compound, symmetry, case, method, remark, result
orthorhombic B2AsP, "Pna21, no. 33", -, "full matrix elements in PBEsol, on HSE06's bands", -, mobility of electrons from a full-matrix-element calculation 600 cm²/(V s)
beta-SiC, -, -, "full matrix elements in PBEsol, on HSE06's bands", -, mobility of electrons from a full-matrix-element calculation 2300 cm²/(V s)
Th3P4-type Hf3N4, -, carriers: electrons, "full matrix elements in PBEsol, on HSE06's bands", -, mobility of electrons from a full-matrix-element calculation 400 cm²/(V s)
LiHoS2, P-421m, -, "full matrix elements in PBEsol, on HSE06's bands", -, mobility of electrons from a full-matrix-element calculation 47 cm²/(V s)
TiO2-II, Pbcn, carriers: both, "full matrix elements in PBEsol, on HSE06's bands", -, mobility of electrons from a full-matrix-element calculation 8 cm²/(V s)
rhombohedral ordered Mg0.5Hg0.5O, "R-3m, no. 166", carriers: electrons, "full matrix elements in PBEsol, on HSE06's bands", not converged, mobility of electrons from a full-matrix-element calculation 160 cm²/(V s)
tetragonal Cd3BeTe4, "I-42m, no. 121", carriers: electrons, "full matrix elements in PBEsol, on HSE06's bands", -, mobility of electrons from a full-matrix-element calculation 940 cm²/(V s)
cubic BeTe, "F-43m, no. 216", carriers: both, "full matrix elements in PBEsol, on HSE06's bands", -, mobility of electrons from a full-matrix-element calculation 430 cm²/(V s); hole mobility μ_h (full matrix elements) 570 cm²/(V s)
Cd2ZnSe2S, Cmc21, -, "full matrix elements in PBEsol, on HSE06's bands", -, mobility of electrons from a full-matrix-element calculation 620 cm²/(V s)
rhombohedral TlNdS2, "R-3m, no. 166", carriers: electrons, "full matrix elements in PBEsol, on HSE06's bands", -, mobility of electrons from a full-matrix-element calculation 14 cm²/(V s)
rhombohedral AlSi7C7N, "R3m, no. 160", carriers: electrons, "full matrix elements in PBEsol, on HSE06's bands", -, mobility of electrons from a full-matrix-element calculation 2500 cm²/(V s)
BeSi5C4N2, P-4m2, carriers: electrons, "full matrix elements in PBEsol, on HSE06's bands", -, mobility of electrons from a full-matrix-element calculation 1300 cm²/(V s)